Calculated properties

Task: estimate the rev-vdW-DF2//r2SCAN+rVV10 result for the reaction Cl(g) + H* → HCl(g) (abstraction by a radical) at a surface C atom at a step's edge on H-saturated 4H-SiC(0001) with single-bilayer steps (2.62 nm² cell) (remark: not checked against measurements; other bonds change too).
Answer: adsorption energy before reaction (negative if bound) -0.71 eV, reaction energy after desorption of the gaseous product, relative to the separated reactants -0.17 eV, reaction energy ΔE, separated reactants → adsorbed products (before desorption) -0.45 eV and E_des (product) 0.27 eV

Task: estimate the ωB97M-V//r2SCAN+rVV10 result for the etch step (*Si)SiH3 + HF(g) → *SiH + SiH3F(g) (HF breaking the last Si-Si back bond) on H-terminated Si(111) with one H per top-layer Si atom (1.15 nm² cell) (remark: not checked against measurements).
Answer: adsorption energy before reaction (negative if bound) -0.12 eV, ΔE_r from isolated reactants to desorbed products -0.98 eV, reaction energy before product desorption, relative to the separated reactants -1.11 eV and reaction energy of the product desorption step 0.13 eV

Q: What does r2SCAN+rVV10 give for the reaction SiH3Cl(g) → SiH3* + Cl* (dissociative adsorption; SiH3 goes to the C atom and Cl to the Si atom) at an atom of a step's edge and a top atom bonded to it (bare C and bare Si) on stepped (0001) surface of 4H-SiC (bilayer step height), all other surface sites capped by H (2.62 nm² cell) (remark: not checked against measurements)?
A: The adsorption energy before reaction (negative if bound) is -0.73 eV and the reaction energy with the separated reactants as the zero of energy, to the product is -2.81 eV.

Q: What does HSE06-D3(BJ)//r2SCAN+rVV10 give for the reaction NH3(g) + CH3* → NH2* + CH4(g) (exchange with a surface group; the molecule's H atom bonds to the surface group's C atom, and the rest of the molecule stays on the surface) at a surface B atom next to Ga on GaN(0001) with H background coverage around the reaction site (H on three top atoms in four, a neighbouring Ga bears H, 1.05 nm² cell) (remark: not checked against measurements)?
A: The adsorption energy before reaction (negative if bound) is -1.92 eV, the reaction energy after desorption of the gaseous product, relative to the separated reactants is -0.86 eV, the reaction energy ΔE, separated reactants → adsorbed products (before desorption) is -1.07 eV and the E_des (product) is 0.22 eV.

Q: What does RPBE//r2SCAN+rVV10 give for the reaction Ge2H6(g) → GeH3* + GeH3* (dissociative adsorption; GeH3 goes to the Ge adatom and GeH3 to the Ge rest atom) at an adatom and the nearest rest atom (bare Ge and bare Ge) on clean Ge(111)-2×2 with adatoms (1.66 nm² cell) (remark: not checked against measurements)?
A: The adsorption energy before reaction (negative if bound) is 0.22 eV and the reaction energy with the separated reactants as the zero of energy, to the product is -0.58 eV.

Task: estimate the RPBE//r2SCAN+rVV10 result for the etch step (*O)3Si(OH) + H2O(g) → (*O)2Si(OH)2 + *OH (H2O breaking the Si-O back bond) on TMS-functionalized amorphous SiO2 with 2.1 O-TMS groups/nm² and 2.1 OH groups/nm² (at the Si that starts bonded to O at 1.60, O at 1.61, O at 1.62 and O at 1.65 Å, whose 1.65 Å bond breaks, 1.45 nm² cell) (remark: not checked against measurements; one patch of a glass that a learned potential made; one site of one small amorphous model).
Answer: reactant adsorption energy (negative if bound) 0.01 eV, product energy minus the sum of the isolated reactant energies 0.16 eV and ΔE_rxn (separated reactants → product, best site found) 0.12 eV

Task: estimate the HSE06-D3(BJ)//r2SCAN+rVV10 result for the reaction O-H* + SiMe3(NMe2) → O-SiMe3* + HNMe2 (first ligand exchange) on hydroxylated α-Al2O3(1-102), with 4.1 terminal OH and 4.1 bridging OH per nm² (1.22 nm² cell) (remark: not checked against measurements; other bonds change too).
Answer: adsorption energy before reaction (negative if bound) -0.95 eV, reaction energy after desorption of the gaseous product, relative to the separated reactants -1.12 eV, reaction energy ΔE, separated reactants → adsorbed products (before desorption) -1.70 eV and E_des (product) 0.58 eV

Q: What does HSE06-D3(BJ)//r2SCAN+rVV10 give for the reaction SiCl4(g) + H* → SiCl3* + HCl(g) (exchange with a surface group; the two bonds swap partners) at a surface Ge atom next to Ge on hydrogen-passivated silicon (001) surface with 2×1 periodicity (2.36 nm² cell) (remark: not checked against measurements)?
A: The adsorption energy before reaction (negative if bound) is -0.44 eV and the reaction energy after desorption of the gaseous product, relative to the separated reactants is 0.02 eV.

Q: What does rev-vdW-DF2//r2SCAN+rVV10 give for the reaction OH* + aniline → NHPh* + H2O (surface group's replacement) on hydroxylated bixbyite Y2O3(111) with 3.1×10¹⁴ cm⁻² bridging OH groups (1.94 nm² cell) (remark: not checked against measurements)?
A: The adsorption energy before reaction (negative if bound) is -1.21 eV and the reaction energy at the most stable site found, from separated reactants to separated products is 0.31 eV.

Q: What does RPBE//r2SCAN+rVV10 give for the etch step *In + *OH + HBr(g) → *In-Br + H2O(g) (HBr turning OH into H2O, with its Br going to In; once the site has reacted with 1 HBr) on bare amorphous InGaZnO4 surface (1.16 nm² cell) (remark: not checked against measurements; one patch of a glass that a learned potential made; the reference surface relaxed to a lower form)?
A: The adsorption energy before reaction (negative if bound) is -0.16 eV.

Q: What does HSE06-D3(BJ)//r2SCAN+rVV10 give for the ligand transfer O* + SF4 → O-SF3* + F*, which hands F to a top W atom (originally bonded to 5 O) on adsorbate-free m-WO3(001) (1.08 nm² cell) (remark: not checked against measurements)?
A: The adsorption energy before reaction (negative if bound) is -0.67 eV, the reaction energy with the separated reactants as the zero of energy is 0.07 eV and the ΔE_rxn (separated reactants → product, most favourable site found) is -0.02 eV.

Task: estimate the HSE06-D3(BJ)//r2SCAN+rVV10 result for the reaction SiH3CH3(g) → SiH2CH3* + H* (dissociative adsorption; SiH2CH3 goes to the Sn atom and H to the Ge atom) at neighbouring atoms of two dimers in one row (bare Ge and bare Sn) on clean (001) surface of germanium with 2×1 periodicity (2.56 nm² cell) (remark: not checked against measurements).
Answer: adsorption energy before reaction (negative if bound) -0.64 eV and reaction energy with the separated reactants as the zero of energy, to the product -1.12 eV

Q: What does HSE06-D3(BJ)//r2SCAN+rVV10 give for the reaction GaCl3(g) → GaCl2* + Cl* (dissociative adsorption; GaCl2 goes to the P atom and Cl to the In atom) at the two atoms of one dimer (bare In and bare P) on clean InP(001)-(2×4) in the mixed-dimer model (2.77 nm² cell) (remark: not checked against measurements)?
A: The adsorption energy before reaction (negative if bound) is -2.27 eV and the reaction energy with the separated reactants as the zero of energy, to the product is -1.90 eV.

Q: What does HSE06-D3(BJ)//r2SCAN+rVV10 give for the ligand transfer F* + Hacac → acac* + HF, which hands acac to a top Sc atom (originally bonded to 5 F) on fivefold-coordinated site on ScF3(100) (1.62 nm² cell) (remark: not checked against measurements)?
A: The adsorption energy before reaction (negative if bound) is -1.81 eV, the ΔE_r from isolated reactants to desorbed products is -0.92 eV, the reaction energy before product desorption, relative to the separated reactants is -1.75 eV and the reaction energy of the product desorption step is 0.83 eV.

Q: What does r2SCAN+rVV10 give for the ligand transfer O* + Hacnac → O-H* + acnac* (acnac = 4-iminopent-2-en-2-olate), which hands acnac to a top Zn atom (originally bonded to 3 O) on bare wz-ZnO(10-10) (1.34 nm² cell) (remark: not checked against measurements)?
A: The adsorption energy before reaction (negative if bound) is -1.87 eV, the reaction energy with the separated reactants as the zero of energy is -1.68 eV and the reaction energy (from the separated reactants to the product, in the surface's lowest form found) is -2.20 eV.

Q: What does HSE06-D3(BJ)//r2SCAN+rVV10 give for the reaction HfCl4 → HfCl3* + Cl* (dissociative adsorption) on bare monoclinic HfO2(-111) (1.31 nm² cell) (remark: not checked against measurements)?
A: The adsorption energy before reaction (negative if bound) is -3.72 eV and the reaction energy with the separated reactants as the zero of energy, to the product is -3.40 eV.

Q: What does HSE06-D3(BJ)//r2SCAN+rVV10 give for the etch step (*N)2(*NH)Si(CF3) + HF(g) → (*N)2SiF(CF3) + *NH2 (HF breaking the Si-N back bond (to *NH)) on NH2/NH-terminated β-Si3N4(0001) (6.0 NH2/nm², 6.0 NH/nm²) (1.50 nm² cell) (remark: not checked against measurements)?
A: The reactant adsorption energy (negative if bound) is -0.61 eV and the product energy minus the sum of the isolated reactant energies is 1.34 eV.

Q: What does r2SCAN+rVV10 give for the etch step CH3F(g) → CH3 (on 1 Pd) + F (on 3 Pd) (CH3F breaking its C-F bond) on bare Pd(111) (1.05 nm² cell) (remark: not checked against measurements; r2SCAN+rVV10's magnetism here may be an artefact)?
A: The adsorption energy before reaction (negative if bound) is -0.35 eV and the reaction energy with the separated reactants as the zero of energy is -0.32 eV.

Q: What does rev-vdW-DF2//r2SCAN+rVV10 give for the reaction SiH4(g) → SiH3* + H* (dissociative adsorption; SiH3 goes to the As atom and H to the Si atom) at the two atoms of one dimer (bare Si and bare As) on clean (001) surface of silicon with 2×1 periodicity (2.36 nm² cell) (remark: not checked against measurements)?
A: The adsorption energy before reaction (negative if bound) is -0.10 eV and the reaction energy with the separated reactants as the zero of energy, to the product is -1.17 eV.

Q: What does r2SCAN+rVV10 give for the reaction OH* + aniline → NHPh* + H2O (surface group's replacement) on hydroxyl-terminated β-Ga2O3(010), 5.8 terminal OH and 5.8 bridging OH per nm² (1.37 nm² cell) (remark: not checked against measurements)?
A: The adsorption energy before reaction (negative if bound) is -1.35 eV, the reaction energy after desorption of the gaseous product, relative to the separated reactants is 0.22 eV, the reaction energy at the most stable site found, from separated reactants to separated products is 0.15 eV, the reaction energy ΔE, separated reactants → adsorbed products (before desorption) is -0.38 eV and the E_des (product) is 0.60 eV.

Q: What does RPBE//r2SCAN+rVV10 give for the etch step NF3(g) → F (on 2 Ru) + 2 F (each on 3 Ru) + N (on 1 Ru) (NF3 breaking its N-F bond) on clean Ru(0001) (1.01 nm² cell) (remark: not checked against measurements)?
A: The adsorption energy before reaction (negative if bound) is 0.25 eV and the reaction energy with the separated reactants as the zero of energy is -5.66 eV.

Q: What does HSE06-D3(BJ)//r2SCAN+rVV10 give for the reaction GeH4(g) → GeH3* + H* (dissociative adsorption) at the two atoms of one dimer (bare Si and bare Si) on clean Si(001)-(2×1) surface with one Sb substituted just below the reaction site (2.36 nm² cell) (remark: not checked against measurements; its electronic state is in doubt)?
A: The adsorption energy before reaction (negative if bound) is -0.59 eV and the reaction energy with the separated reactants as the zero of energy, to the product is -2.32 eV.

Task: estimate the r2SCAN+rVV10 result for the reaction N-H* + SiH(NMe2)3 → N-SiH(NMe2)2* + HNMe2 (first ligand exchange) on AlN(10-10) surface terminated by one NH2 per top-layer Al and one H per top-layer N (0.93 nm² cell) (remark: not checked against measurements).
Answer: adsorption energy before reaction (negative if bound) -0.73 eV and reaction energy at the most stable site found, from separated reactants to separated products -0.48 eV

Task: estimate the ωB97M-V//r2SCAN+rVV10 result for the ligand transfer O* + NbF5 → O-NbF4* + F*, which hands F to a top Ti atom (originally bonded to 5 O) on bare anatase TiO2(101) (1.55 nm² cell) (remark: not checked against measurements).
Answer: adsorption energy before reaction (negative if bound) -2.13 eV, reaction energy with the separated reactants as the zero of energy -1.89 eV and ΔE_rxn (separated reactants → product, most favourable site found) -2.05 eV

Task: estimate the ωB97M-V//r2SCAN+rVV10 result for the reaction N-H* + SiMe3(NMe2) → N-SiMe3* + HNMe2 (first ligand exchange) on GaN(10-10) surface terminated by one NH2 per top-layer Ga and one H per top-layer N (0.99 nm² cell) (remark: not checked against measurements).
Answer: adsorption energy before reaction (negative if bound) -0.65 eV, reaction energy after desorption of the gaseous product, relative to the separated reactants -0.31 eV, reaction energy ΔE, separated reactants → adsorbed products (before desorption) -0.74 eV and E_des (product) 0.43 eV